First-principles data

crystal  symmetry  functional  result
C3H4N2O2  C2/c  r2SCAN+rVV10 shifted to the HSE06 gap  refractive index (589 nm, 34° from c) 1.49; RI at 589 nm (vibration direction 46° from a) 1.77; n (E ∥ b, λ = 589 nm) 1.82
ZnCrPa2O8  C2/m  DFT-r2SCAN  conduction-band density-of-states effective mass 12 m₀; Nc at 300 K 9.8e+20 cm⁻³; E(next same-spin CB) − E(lowest CB) 1.39 eV; mh* 13 m₀; hole density-of-states effective mass 11 m₀; valence band effective density of states Nv at 300 K 8.7e+20 cm⁻³
La3 N1 Si1  Pnma  r2SCAN+rVV10  ρλ along the worst axis 27.9 ×10⁻¹⁶ Ω m²
C2H8N8O6Sr  C2/c  r2SCAN+rVV10  energy above the convex hull 337 meV per atom; atomisation energy per atom 4.29 eV atom⁻¹; density 2.22 g/cc
Al2 La1 Ni2  P4/nmm  DFT-r2SCAN  distance between the nearest nickel and aluminum atoms 2.40 Å; distance between the nearest lanthanum and nickel atoms 3.18 Å
Mn2 Ta1 Te3  P21/m  r2SCAN+rVV10  main component Vzz of the EFG tensor at Ta -14.9 ×10²¹ V/m²; EFG asymmetry (Ta) 0.02; absolute value of the nuclear quadrupole coupling constant of tantalum 1140 MHz; highest pure quadrupole resonance frequency of tantalum 244 MHz
B6 Fe2 Nd5  R-3m  DFT-r2SCAN  ρλ along the worst axis 51.3 ×10⁻¹⁶ Ω m²
Au4 Ga3 La2 Mg1  P-4m2  DFT-r2SCAN  number of 5d electrons per lanthanum atom in filled states 2.1; band center ε_5d − EF of occupied La states -2.31 eV; number of 4f electrons per lanthanum atom in filled states 0.2; band center ε_4f − EF of occupied La states -1.86 eV; number of 5d electrons per gold atom in filled states 9.6; band center ε_5d − EF of occupied Au states -5.07 eV
Ba1 Sr3 Zn1  Pm-3m  DFT-r2SCAN  DOS spin polarization at EF -73 %
Ti3Zn  Pmmn  DFT-r2SCAN  Ti-3d N(EF) per eV per Ti atom 0.72; Zn-3d N(EF) per eV per Zn atom 0.018
CsPuCl5  C2/c  r2SCAN+rVV10  saturation magnetization 0.21 T
Ir1 Pd8  I4/mmm  DFT-r2SCAN  magnetic moment 0.49 Bohr magnetons per atom
Ba1 Co1 O6 Se2  Pnma  r2SCAN+U  conduction-band density-of-states effective mass 2.5 m₀; Nc at 300 K 1e+20 cm⁻³; E(next same-spin CB) − E(lowest CB) 0.00 eV; mh* 16 m₀; hole density-of-states effective mass 15 m₀; valence band effective density of states Nv at 300 K 1.5e+21 cm⁻³
SrHf4Se8  R-3m  r2SCAN+rVV10  theoretical band gap with SOC 0.00 eV
Ba4 O10 Ru3  I4/mmm  DFT-r2SCAN  distance between the nearest ruthenium and oxygen atoms 1.99 Å; distance between the nearest barium and oxygen atoms 2.71 Å
Au1 K3 P2 Rb2  P63/mmc  r2SCAN+rVV10 shifted to the HSE06 gap  n(0) 2.43; ε∞ 5.91; refractive index at 589 nm 3.34; long-wavelength birefringence 0.652; birefringence at 589 nm 1.912; optical absorption edge at 1 μm⁻¹ (direct transitions only) 1.51 eV